First-principles data

HfO2 in Pca2_1, Ti–F defect pair (Ti_Hf–F_O), defect charge +2, S = 1/2, O position (3 × Hf, d_avg = 2.10 Å), ~C1 point symmetry by r2SCAN on HSE06 geometries (remark: the electron may be partly the host's own) -> combined contribution of all fluorine atoms to the net spin magnetisation 0.00 electrons, combined contribution of all hafnium atoms to the net spin magnetisation -0.02 electrons, combined contribution of all oxygen atoms to the net spin magnetisation 1.05 electrons, combined contribution of all titanium atoms to the net spin magnetisation -0.03 electrons
NH2 adsorbed on Mo(110) precovered with 6.2 I per nm², 1.12 nm² cell by r2SCAN+rVV10//rev-vdW-DF2 (remark: the same calculation in rev-vdW-DF2 missed its lab check on clean surfaces) -> reaction energy of formation from gaseous NH3 and gaseous H2 -0.86 eV, adsorption energy difference from the bare surface (positive if weaker) 0.44 eV